Simulation summary

HSE06 predicts that a H–La defect pair (Hᵢ–La_Hf) in ordered Hf₀.₅Zr₀.₅O₂ (Pc) (polar orthorhombic phase, Hf and Zr in alternate (001) planes, charge +1, spin 1/2, about C1 symmetry, nucleus: H with 1 O at 0.98 Å, 1 Zr at 2.41 Å, 1 Hf at 2.47 Å and 1 La at 2.92 Å, part of the defect, 5.01 Å from the atom with the most spin) (remark: a lower, rearranged state exists) has a ¹H isotropic hyperfine coupling constant of 0.02 MHz, an electron–nuclear dipolar coupling A_dip of ¹H (A∥ = A_iso + 2A_dip) of 0.47 MHz and a ∫(ρ↑ − ρ↓) dV over the atom's Voronoi cell of 0.000 electrons.